formula & space group & system & functional & density of states within about 0.4 eV of the Fermi level [states/eV per atom] \\
\hline
Sc2Ru12P7 & P-6 & Se substituting for P (7-fold site), 1 in 14 & r2SCAN+D3(BJ) & 0.440 \\